According to r²SCAN+rVV10, the Rh(111)/Pca2_1-Hf0.5Zr0.5O2(111)/Rh(111) junction in short circuit (4 cation planes thick, ordered alloy, fcc Rh strained to fit the film, abrupt single-domain model, polarization counted from cubic fluorite, at the interface that the polarization points toward) (remark: not checked against measurements) has a N_contacts/A for Hf(film)–Rh(electrode) of 13.3 per nm², a shortest distance from a film hafnium atom to an electrode rhodium atom of 2.91 Å and a mean separation of film Hf and electrode Rh atoms in contact across the interface of 3.24 Å.